Simulation summary

Within HSE, KScBr4 (P2/c) is found to have a net moment of 0.00 μB/atom. Eu3Cu2In9 (Immm) was studied in r²SCAN (remark: the magnetic order is undecided), where its net moment equals 0.00 μB/atom. Cr3Co2SiN (Fd-3m) was studied in GGA-PBEsol (remark: the magnetic order is undecided), where its net moment equals 0.00 μB/atom. MnInAsO6 (P312) was studied in r2SCAN+U, where its net moment equals 0.00 μB/atom.